2H-Si0.5Ge0.5 | Tersoff (force field) | relative energy E_rel (reference: P21 structure): 1.95 meV per atom
ordered Hf0.5Zr0.5O2 [P2_1/c] | RPBE | relative energy E_rel (reference: P21 structure): 23.06 meV per atom